DFT-PBE gives face-centered cubic Rh (at 6 GPa) a density of states within about 0.2 eV of the Fermi energy of 1.239 states/eV per atom and an average Fermi velocity of 6.349 10⁵ m/s.

DFT-r2SCAN gives rhombohedral ZrAl2BaO6 [R32] a calculated band gap of 3.5 eV.

DFT-r2SCAN gives CaCu5-type Cu5La a density of states within about 0.2 eV of the Fermi energy of 0.652 states/eV per atom.

DFT-r2SCAN predicts that Mg2Pb [Fm-3m] has a longitudinal acoustic velocity (polycrystalline average) of 3.906 km s⁻¹, a v_t (polycrystal) of 2.375 km s⁻¹ and a Debye temperature (elastic) of 260.8 K. Measurements on Mg2Pb (Fm-3m) find a Debye temperature of 244 K (300 K).

HSE06@PBE gives monoclinic PtZrS4 [P2/m] (-3% biaxial strain in the (100) plane) a calculated E_g (direct) of 1.463 eV.

DFT-PBEsol gives rhombohedral VTaGe2 [R-3m] (remark: not the ground state) a density of states within about 0.2 eV of the Fermi energy of 1.046 states/eV per atom, an average Fermi velocity of 2.373 10⁵ m/s, a spin polarization near the Fermi level of 32.90 % and a max. atomic spin moment m_s of 0.846 μB.

DFT-PBE predicts that tetragonal ordered Sc0.5Al0.5YN2 [P-42m] has an elastic stiffness constant C13 of 118.3 GPa, an elastic stiffness constant C33 of 138.7 GPa and an elastic stiffness constant C44 of 53.77 GPa.

DFT-PBEsol predicts that BaSrTi2O6 [P4/mmm] (-2.4% uniaxial strain along [110], other dimensions held) has an average nearest-neighbor distance of 2.100 angstrom, a shortest O nearest-neighbour distance of 1.928 angstrom and a distance from O to its farthest first-shell neighbor of 2.006 angstrom.